Calculated properties

DFT (r2SCAN) run on PtSnHfS6, 2D form finished: lattice parameter a = 6.233 Å, geometric thickness (center to center of the outermost atoms) = 2.823 Å
DFT (r2SCAN) run on TaVWSi6 in Fmm2 finished: lattice parameter a = 4.542 Å, b = 7.899 Å, c-axis length = 13.58 Å, density = 7.962 g/cm3, nearest-neighbor distance averaged over all atoms = 2.587 Å, minimum nearest-neighbour distance = 2.574 Å